At the r2SCAN level, a Zn atom (bonded to 4 O; 3.58 Å from the defect) at an O vacancy (charge 0; the missing O was bonded to 3 In and 1 Ga; nearest metals In at 1.9 Å, In at 2.1 Å, In at 2.3 Å, Ga at 2.9 Å and Zn at 3.3 Å) in In-Ga-Zn oxide (amorphous, 3:1:2 metal atomic ratio) (remark: not checked against measurements; a learned potential made the glass; with the core hole its sign may differ) shows an initial-state Zn 1s core-level binding energy shift relative to the Zn average in the defect-free film of 0.26 eV and an initial-state Zn 1s core-level shift (CLS) from the same atom's binding energy in the pristine structure of -0.15 eV.
According to r2SCAN, a Zn atom (bonded to 4 O; to 3 O without the defect; 3.49 Å from the defect) at an O vacancy (charge 0; the missing O was bonded to 2 Ga and 1 Zn; nearest metals Ga at 1.6 Å, Ga at 1.8 Å, Zn at 2.5 Å, Zn at 3.0 Å and Zn at 3.4 Å) in amorphous Ga-Zn-O with Ga:Zn = 1:5 (remark: not checked against measurements; a learned potential made the glass; with the core hole its sign may differ) has an initial-state Zn 1s core-level binding energy shift relative to the Zn average in the defect-free film of 0.72 eV and an initial-state Zn 1s core-level shift (CLS) from the same atom's binding energy in the pristine structure of 0.04 eV.
At the r2SCAN level, a Zn atom (bonded to 4 O; 3.76 Å from the defect) at an O vacancy holding one H (charge +1; as H on metal; the missing O was bonded to 4 Zn; nearest metals Zn at 1.9 Å, Zn at 1.9 Å, Zn at 2.1 Å, Zn at 2.6 Å and Zn at 3.2 Å) in amorphous In-Zn-O with In:Zn = 1:5 (remark: not checked against measurements; a learned potential made the glass; without the cell's charged background, about 0.2 eV higher per unit of positive charge; with the core hole its sign may differ) shows an initial-state Zn 1s core-level binding energy shift relative to the Zn average in the defect-free film of -0.23 eV and an initial-state Zn 1s core-level shift (CLS) from the same atom's binding energy in the pristine structure of -0.01 eV.
At the r2SCAN level, a Zn atom (bonded to 3 O and 1 H; to 3 O without the defect; 1.73 Å from the defect) at an O vacancy with one H 2.3 Å away (charge -1; as H on metal; the missing O was bonded to 1 In, 1 Ga and 1 Zn; the metals nearest to the vacant site are Ga at 1.6 Å, In at 1.8 Å, Zn at 2.6 Å, Zn at 2.9 Å and Ga at 3.4 Å) in In-Ga-Zn oxide (amorphous, 2:1:1 metal atomic ratio) (remark: not checked against measurements; a learned potential made the glass; metals trap two of the electrons, and in HSE06 such forms are almost never as stable as charge +1; without the cell's charged background, about 0.2 eV higher per unit of positive charge; with the core hole its sign may differ) shows an initial-state Zn 1s core-level binding energy shift relative to the Zn average in the defect-free film of -0.18 eV and an initial-state Zn 1s core-level shift (CLS) from the same atom's binding energy in the pristine structure of -0.63 eV.
At the r2SCAN level, a Zn atom (bonded to 4 O; 2.89 Å from the defect) at an O vacancy (charge 0; the missing O was bonded to 2 In and 2 Zn; nearest metals Zn at 1.5 Å, Zn at 1.6 Å, In at 2.3 Å, In at 2.6 Å and Zn at 2.9 Å) in amorphous In-Zn-O with In:Zn = 1:2 (remark: not checked against measurements; a learned potential made the glass; with the core hole its sign may differ) shows an initial-state Zn 1s core-level binding energy shift relative to the Zn average in the defect-free film of 0.66 eV and an initial-state Zn 1s core-level shift (CLS) from the same atom's binding energy in the pristine structure of 0.12 eV.
At the r2SCAN level, a Zn atom (bonded to 4 O; 2.42 Å from the defect) at an O vacancy holding two H (charge +2; as one H on metal and a hydroxyl; the missing O was bonded to 2 Ga and 1 Zn; nearest metals Ga at 1.9 Å, Ga at 2.2 Å, Zn at 2.6 Å, Ga at 3.0 Å and Ga at 3.6 Å) in In-Ga-Zn oxide (amorphous, 1:4:1 metal atomic ratio) (remark: not checked against measurements; a learned potential made the glass; without the cell's charged background, about 0.2 eV higher per unit of positive charge; with the core hole its sign may differ) shows an initial-state Zn 1s core-level binding energy shift relative to the Zn average in the defect-free film of 0.66 eV and an initial-state Zn 1s core-level shift (CLS) from the same atom's binding energy in the pristine structure of 0.65 eV.
According to r2SCAN, a Zn atom (neighbours O at 2.00, 2.02, 2.05 and 2.11 Å; H at 1.72 Å; nearest metal In at 2.81 Å; 1.72 Å from the defect) at interstitial H (charge -1; as H on metal; nearest metals Zn at 1.7 Å, In at 1.8 Å, Zn at 2.8 Å, Ga at 3.1 Å and In at 3.2 Å) in In-Ga-Zn oxide (amorphous, 3:1:1 metal atomic ratio) (remark: not checked against measurements; a learned potential made the glass; usually not the lowest form at this charge; without the cell's charged background, about 0.2 eV higher per unit of positive charge; with the core hole its sign may differ) has an initial-state Zn 1s core-level binding energy shift relative to the Zn average in the defect-free film of 0.31 eV and an initial-state Zn 1s core-level shift (CLS) from the same atom's binding energy in the pristine structure of 0.37 eV.
According to r2SCAN, a Zn atom (bonded to 4 O; 3.63 Å from the defect) at an O vacancy holding two H (charge 0; as two H on metals; the missing O was bonded to 2 Ga and 1 Zn; nearest metals Ga at 1.7 Å, Ga at 2.9 Å, Ga at 3.1 Å, Zn at 3.6 Å and Ga at 3.7 Å) in amorphous Ga-Zn oxide (Ga:Zn = 1:1) (remark: not checked against measurements; a learned potential made the glass; includes a lasting rearrangement of the glass; with the core hole its sign may differ) has an initial-state Zn 1s core-level binding energy shift relative to the Zn average in the defect-free film of 0.40 eV and an initial-state Zn 1s core-level shift (CLS) from the same atom's binding energy in the pristine structure of 0.66 eV.
At the r2SCAN level, a Zn atom (bonded to 4 O; 3.70 Å from the defect) at an O vacancy (charge 0; the missing O was bonded to 2 In and 2 Zn; nearest metals In at 1.6 Å, Zn at 1.8 Å, In at 2.3 Å, Zn at 2.5 Å and Zn at 3.4 Å) in In-Ga-Zn oxide (amorphous, 2:1:3 metal atomic ratio) (remark: not checked against measurements; a learned potential made the glass; with the core hole its sign may differ) shows an initial-state Zn 1s core-level binding energy shift relative to the Zn average in the defect-free film of -0.27 eV and an initial-state Zn 1s core-level shift (CLS) from the same atom's binding energy in the pristine structure of 0.10 eV.
At the r2SCAN level, a Zn atom (bonded to 4 O; 3.53 Å from the defect) at interstitial H (charge +1; as a hydroxyl; nearest metals Zn at 2.3 Å, Zn at 2.4 Å, In at 2.7 Å, Zn at 2.9 Å and Zn at 3.2 Å) in amorphous In-Zn-O with In:Zn = 1:3 (remark: not checked against measurements; a learned potential made the glass; includes a lasting rearrangement of the glass; without the cell's charged background, about 0.2 eV higher per unit of positive charge; with the core hole its sign may differ) shows an initial-state Zn 1s core-level binding energy shift relative to the Zn average in the defect-free film of -0.26 eV and an initial-state Zn 1s core-level shift (CLS) from the same atom's binding energy in the pristine structure of 0.06 eV.
At the r2SCAN level, a Zn atom (neighbours O at 1.97, 1.98, 2.09 and 2.39 Å; H at 1.70 Å; nearest metal In at 3.07 Å; 1.7 Å from the defect) at interstitial H (charge -1; as H on metal; nearest metals Zn at 1.7 Å, Zn at 1.8 Å, In at 3.0 Å, Ga at 3.0 Å and In at 3.2 Å) in In-Ga-Zn oxide (amorphous, 2:1:2 metal atomic ratio) (remark: not checked against measurements; a learned potential made the glass; usually not the lowest form at this charge; without the cell's charged background, about 0.2 eV higher per unit of positive charge; with the core hole its sign may differ) shows an initial-state Zn 1s core-level binding energy shift relative to the Zn average in the defect-free film of 0.09 eV and an initial-state Zn 1s core-level shift (CLS) from the same atom's binding energy in the pristine structure of 0.31 eV.
According to r2SCAN, a Zn atom (neighbours O at 1.96, 2.00 and 2.03 Å; H at 1.57 Å; nearest metal Zn at 2.72 Å; 1.57 Å from the defect) at an O vacancy with one H 2.3 Å away (charge +1; as H on metal; the missing O was bonded to 1 In, 1 Ga and 2 Zn; the metals nearest to the vacant site are Ga at 2.0 Å, Zn at 2.2 Å, Zn at 2.4 Å, In at 3.0 Å and Ga at 3.1 Å) in amorphous InGaZnO4 (remark: not checked against measurements; a learned potential made the glass; without the cell's charged background, about 0.2 eV higher per unit of positive charge; with the core hole its sign may differ) has an initial-state Zn 1s core-level binding energy shift relative to the Zn average in the defect-free film of 0.47 eV and an initial-state Zn 1s core-level shift (CLS) from the same atom's binding energy in the pristine structure of 0.02 eV.
At the r2SCAN level, a Zn atom (neighbours O at 1.87, 1.92, 1.96 and 2.21 Å; nearest metal Zn at 2.60 Å; 2.49 Å from the defect) at an O vacancy (charge +2; the missing O was bonded to 1 In and 2 Zn; nearest metals In at 2.2 Å, Zn at 2.3 Å, Zn at 2.5 Å, In at 3.2 Å and In at 3.7 Å) in amorphous In-Zn-O with In:Zn = 5:1 (remark: not checked against measurements; a learned potential made the glass; without the cell's charged background, about 0.2 eV higher per unit of positive charge; with the core hole its sign may differ) shows an initial-state Zn 1s core-level binding energy shift relative to the Zn average in the defect-free film of 0.55 eV and an initial-state Zn 1s core-level shift (CLS) from the same atom's binding energy in the pristine structure of 0.98 eV.
According to r2SCAN, a Zn atom (bonded to 4 O; 3.62 Å from the defect) at interstitial H (charge -1; as a hydroxyl; nearest metals Zn at 2.6 Å, Zn at 2.7 Å, Zn at 2.9 Å, Ga at 3.0 Å and In at 3.2 Å) in In-Ga-Zn oxide (amorphous, 1:3:6 metal atomic ratio) (remark: not checked against measurements; a learned potential made the glass; it may ionize in a larger cell; metals trap two of the electrons, and in HSE06 such forms are almost never as stable as charge +1; without the cell's charged background, about 0.2 eV higher per unit of positive charge; with the core hole its sign may differ) has an initial-state Zn 1s core-level binding energy shift relative to the Zn average in the defect-free film of -0.35 eV and an initial-state Zn 1s core-level shift (CLS) from the same atom's binding energy in the pristine structure of -0.06 eV.
At the r2SCAN level, a Zn atom (bonded to 3 O; to 4 O without the defect; 1.90 Å from the defect) at an O vacancy with one H 3.8 Å away (charge -1; as H on metal; the missing O was bonded to 1 Ga and 2 Zn; the metals nearest to the vacant site are In at 1.6 Å, In at 1.8 Å, Zn at 1.9 Å, Zn at 3.5 Å and In at 3.6 Å) in In-Ga-Zn oxide (amorphous, 5:1:3 metal atomic ratio) (remark: not checked against measurements; a learned potential made the glass; it may ionize in a larger cell; metals trap two of the electrons, and in HSE06 such forms are almost never as stable as charge +1; without the cell's charged background, about 0.2 eV higher per unit of positive charge; with the core hole its sign may differ) shows an initial-state Zn 1s core-level binding energy shift relative to the Zn average in the defect-free film of 0.46 eV and an initial-state Zn 1s core-level shift (CLS) from the same atom's binding energy in the pristine structure of 0.77 eV.
According to r2SCAN, a Zn atom (bonded to 5 O; to 4 O without the defect; 3.09 Å from the defect) at an O vacancy with one H 2.8 Å away (charge -1; as H on metal; the missing O was bonded to 3 Ga; the metals nearest to the vacant site are Ga at 1.5 Å, Ga at 1.6 Å, Ga at 2.3 Å, Ga at 2.9 Å and Ga at 3.1 Å) in amorphous Ga-Zn-O with Ga:Zn = 5:1 (remark: not checked against measurements; a learned potential made the glass; metals trap two of the electrons; without the cell's charged background, about 0.2 eV higher per unit of positive charge; with the core hole its sign may differ) has an initial-state Zn 1s core-level binding energy shift relative to the Zn average in the defect-free film of 0.01 eV and an initial-state Zn 1s core-level shift (CLS) from the same atom's binding energy in the pristine structure of -0.03 eV.
At the r2SCAN level, a Zn atom (bonded to 4 O; 3.46 Å from the defect) at an O vacancy (charge +2; the missing O was bonded to 1 Ga and 2 Zn; nearest metals Zn at 2.4 Å, Ga at 2.4 Å, Zn at 3.0 Å, Zn at 3.2 Å and Zn at 3.5 Å) in amorphous Ga-Zn-O with Ga:Zn = 1:2 (remark: not checked against measurements; a learned potential made the glass; without the cell's charged background, about 0.2 eV higher per unit of positive charge; with the core hole its sign may differ) shows an initial-state Zn 1s core-level binding energy shift relative to the Zn average in the defect-free film of 0.06 eV and an initial-state Zn 1s core-level shift (CLS) from the same atom's binding energy in the pristine structure of 0.21 eV.
According to r2SCAN, a Zn atom (bonded to 4 O; 3.44 Å from the defect) at an O vacancy (charge 0; the missing O was bonded to 2 Ga and 1 Zn; nearest metals Zn at 1.5 Å, Ga at 1.8 Å, Ga at 2.1 Å, Zn at 3.1 Å and Zn at 3.3 Å) in In-Ga-Zn oxide (amorphous, 1:1:2 metal atomic ratio) (remark: not checked against measurements; a learned potential made the glass; includes a lasting rearrangement of the glass; with the core hole its sign may differ) has an initial-state Zn 1s core-level binding energy shift relative to the Zn average in the defect-free film of -0.27 eV and an initial-state Zn 1s core-level shift (CLS) from the same atom's binding energy in the pristine structure of -0.07 eV.
According to r2SCAN, a Zn atom (bonded to 4 O; 3.23 Å from the defect) at interstitial H (charge +1; as a hydroxyl; nearest metals Ga at 2.3 Å, Zn at 2.5 Å, In at 2.6 Å, Ga at 3.0 Å and In at 3.2 Å) in In-Ga-Zn oxide (amorphous, 2:3:1 metal atomic ratio) (remark: not checked against measurements; a learned potential made the glass; without the cell's charged background, about 0.2 eV higher per unit of positive charge; with the core hole its sign may differ) has an initial-state Zn 1s core-level binding energy shift relative to the Zn average in the defect-free film of 0.07 eV and an initial-state Zn 1s core-level shift (CLS) from the same atom's binding energy in the pristine structure of 0.06 eV.
At the r2SCAN level, a Zn atom (bonded to 4 O; 3.48 Å from the defect) at an O vacancy holding one H (charge -1; as H on metal; the missing O was bonded to 2 In and 2 Zn; nearest metals Zn at 2.0 Å, In at 2.0 Å, Zn at 2.2 Å, In at 2.4 Å and Zn at 3.1 Å) in In-Ga-Zn oxide (amorphous, 5:1:6 metal atomic ratio) (remark: not checked against measurements; a learned potential made the glass; it may ionize in a larger cell; metals trap two of the electrons, and in HSE06 such forms are almost never as stable as charge +1; without the cell's charged background, about 0.2 eV higher per unit of positive charge; with the core hole its sign may differ) shows an initial-state Zn 1s core-level binding energy shift relative to the Zn average in the defect-free film of -0.38 eV and an initial-state Zn 1s core-level shift (CLS) from the same atom's binding energy in the pristine structure of 0.10 eV.
According to r2SCAN, a Zn atom (bonded to 4 O; 2.42 Å from the defect) at an O vacancy holding two H (charge +2; as one H on metal and a hydroxyl; the missing O was bonded to 4 In; nearest metals In at 1.9 Å, In at 2.4 Å, In at 2.5 Å, In at 2.9 Å and Zn at 3.5 Å) in amorphous In-Zn oxide (In:Zn = 2:1) (remark: not checked against measurements; a learned potential made the glass; without the cell's charged background, about 0.2 eV higher per unit of positive charge; with the core hole its sign may differ) has an initial-state Zn 1s core-level binding energy shift relative to the Zn average in the defect-free film of -0.26 eV and an initial-state Zn 1s core-level shift (CLS) from the same atom's binding energy in the pristine structure of 0.21 eV.
According to r2SCAN, a Zn atom (bonded to 4 O; 2.62 Å from the defect) at interstitial H (charge +1; as a hydroxyl; nearest metals Ga at 2.4 Å, Zn at 2.5 Å, Zn at 2.6 Å, Ga at 2.8 Å and Ga at 3.1 Å) in amorphous Ga-Zn-O with Ga:Zn = 2:1 (remark: not checked against measurements; a learned potential made the glass; without the cell's charged background, about 0.2 eV higher per unit of positive charge; with the core hole its sign may differ) has an initial-state Zn 1s core-level binding energy shift relative to the Zn average in the defect-free film of 0.45 eV and an initial-state Zn 1s core-level shift (CLS) from the same atom's binding energy in the pristine structure of 0.66 eV.
At the r2SCAN level, a Zn atom (bonded to 5 O; 3.94 Å from the defect) at interstitial H (charge -1; as H on metal; nearest metals Ga at 1.6 Å, In at 2.0 Å, In at 3.1 Å, In at 3.3 Å and In at 3.4 Å) in amorphous In-Ga-Zn oxide (In:Ga:Zn = 4:1:1) (remark: not checked against measurements; a learned potential made the glass; usually not the lowest form at this charge; includes a lasting rearrangement of the glass; without the cell's charged background, about 0.2 eV higher per unit of positive charge; with the core hole its sign may differ) shows an initial-state Zn 1s core-level binding energy shift relative to the Zn average in the defect-free film of -0.10 eV and an initial-state Zn 1s core-level shift (CLS) from the same atom's binding energy in the pristine structure of 0.05 eV.
At the r2SCAN level, a Zn atom (bonded to 4 O; 3.67 Å from the defect) at an O vacancy (charge 0; the missing O was bonded to 1 In and 3 Zn; nearest metals Zn at 1.5 Å, Zn at 1.6 Å, Zn at 1.6 Å, In at 2.4 Å and Zn at 3.6 Å) in amorphous In-Ga-Zn oxide (In:Ga:Zn = 1:1:4) (remark: not checked against measurements; a learned potential made the glass; with the core hole its sign may differ) shows an initial-state Zn 1s core-level binding energy shift relative to the Zn average in the defect-free film of 0.33 eV and an initial-state Zn 1s core-level shift (CLS) from the same atom's binding energy in the pristine structure of -0.06 eV.